DFT results

| Crystal | Case | Theory | Remark | Lowest-formation-energy charge state with the Fermi level at the valence band edge of amorphous Si3N4 [e] | Stable charge q with the Fermi energy at the amorphous Si3N4 conduction-band edge [e] |
|---|---|---|---|---|---|
| an N vacancy near the interface of SiO2 on Si3N4 (model 2) | 6.3 Å into the amorphous Si3N4 from interface 2, at a site bonded to 3 Si | r2SCAN | one site in one model; shallow levels aren't counted; its rebonding leaves an atom further out short of a bond; the defect moves or rebonds away from this site | 3 | -3 |